Calculated properties

crystal; system; theory; remark; smallest bond length d(Zr–N) [Å]; longest Zr–N bond length [Å]; minimum Zr–O bond distance to the substrate [Å]; max. Zr-O bond length (adsorbate-substrate) [Å]; height h above the top non-H atom of the adsorbate-free slab [Å]
hydroxylated m-ZrO2(001) slab with 7.5 bridge-bonded OH per nm² of surface; "Zr atom (in C9H24N3Zr; bonded to 3 N, and to 3 O of the surface) of the adsorbed product of the step O-H* + Zr(NEtMe)4 → O-Zr(NEtMe)3* + HNEtMe, adsorbed at a surface density of 0.93 × 10¹⁴ per cm²"; r²SCAN+rVV10; the product may have lower forms; 2.09; 2.20; 2.17; 2.32; 1.2